1. CdCu₂S₃SeSn(20-1) (Cm), CdSnS₂-terminated, with Cu₂SeS beneath, from the bulk band edges: HSE06 hybrid DFT ionization energy 5.54 eV
2. AgCuCdSiTe4 (I-4), (001) surface, ending in half a plane of AgCu over 2 Te, from the bulk band edges: HSE06 hybrid DFT ionization energy 4.88 eV
3. BaCl₄Zn(010) (Pbcn), terminated by 2 Cl, with Zn beneath, from the bulk band edges: r²SCAN+rVV10 ionization energy 7.89 eV
4. inverse spinel nickel gallate(110) (P4₁22), terminated by a half layer of Ga, with NiGaO₄ beneath, from the bulk band edges: HSE06 hybrid DFT ionization energy 7.01 eV